Substitutional Si next to H at an interstitial site in germanium-I (at the measured lattice, charge +1, C3v symmetry, local vibrational mode: the 4th highest of 4) was studied in DFT (r2SCAN), where its fractional contribution of the defect's silicon atom to the kinetic energy of the mode equals 0.75, its kinetic energy distribution (KED) fraction for one germanium atom 1.69 Å from the defect's hydrogen equals 0.10, its kinetic energy fraction of the mode localized on the larger contributor of the 2 Ge neighbors at 2.38 Å from the defect Si equals 0.04, its lower of the kinetic energy distribution (KED) fractions for the 2 germanium atoms 2.38 Å from the defect's silicon equals 0.03, its fractional contribution of the defect's hydrogen atom to the kinetic energy of the mode equals 0.02 and its angle between ⟨111⟩ and the displacement of the defect Si atom equals 1 degrees.
Within r2SCAN+rVV10, m-HfO₂ (space group P21/c) with substitutional Al at 6.25% and Sc at 6.25% of cation sites plus charge-compensating vacancies at 3.12% of O sites (0 GPa, Hf₂₈Al₂Sc₂O₆₂ quasirandom supercell, single configuration) (remark: not checked against measurements) is found to have a bulk modulus K (VRH) of 195 GPa and a Hill average of the shear modulus, μH of 96 GPa.